First-principles data

[BEEF-vdW] ordered SrSe₀.₈Te₀.₂ (Immm, orthorhombic), +3.6% uniaxial strain along [001], other dimensions held: strain energy = 8.455 meV/atom, tension-positive uniaxial stress = 2.250 GPa
[DFT-r2SCAN] 2H-ZnS, +4.5% shear strain between [0001] and [11-20]: strain energy = 3.652 meV/atom, shear stress component = 1.349 GPa
[DFT-PBEsol] Al₂CO (I4̄2d, tetragonal), -1% uniaxial strain along [100]: strain energy = 0.292 meV/atom, tension-positive uniaxial stress = -0.771 GPa
[rigid-ion Morse (force field)] Ruddlesden–Popper Sr3Ti2O7 (I4/mmm), +1.5% shear strain between [100] and [001]: strain energy = 0.577 meV/atom, shear stress component = 0.936 GPa
[DFT-PBEsol] ZnCdGeSe₄ (I4̄, tetragonal), +2.4% uniaxial strain along [100], other dimensions held: strain energy = 2.715 meV/atom, tension-positive uniaxial stress = 1.444 GPa
[MACE-MPA-0+D3(BJ) (machine-learned potential)] O1-NiO₂, +3% shear strain between [11-20] and [0001] (remark: doubtful: it relaxed to a cell whose proportions differ from the given one's by over 8%): strain energy = 1.565 meV/atom, shear stress component = 1.367 GPa
[SevenNet-0 (machine-learned potential)] L12 Pd₃Cr, +6.75% shear strain between [110] and [001] (remark: not the ground state): strain energy = 16.64 meV/atom, shear stress component = 5.132 GPa
[r2SCAN-L] Al₂SrTe₄ (I422, tetragonal), -0.75% biaxial strain in the (001) plane: strain energy = 0.757 meV/atom, mean in-plane stress (negative in compression) = -0.384 GPa
[CHGNet 0.3.0 (machine-learned potential)] wurtzite ZnO (P63mc), +1.8% shear strain between [1-100] and [11-20]: strain energy = 0.391 meV/atom, shear stress component = 0.583 GPa
[MACE-MPA-0+D3(BJ) (machine-learned potential)] Al₂GaYN₄ (Pmm2, orthorhombic), +3.6% uniaxial strain along [010]: strain energy = 5.327 meV/atom, tension-positive uniaxial stress = 3.502 GPa
[PET-OMat-S (machine-learned potential)] BaSiN₂ (I4̄2d, tetragonal), +1.6% biaxial strain in the (110) plane: strain energy = 3.274 meV/atom, mean in-plane stress (negative in compression) = 2.184 GPa
[PET-OMAD-S (machine-learned potential)] hexagonal La₂O₃, +3% uniaxial strain along [11-20], other dimensions held (remark: doubtful: it relaxed to a cell whose proportions differ from the given one's by over 8%): strain energy = 11.78 meV/atom, tension-positive uniaxial stress = 6.287 GPa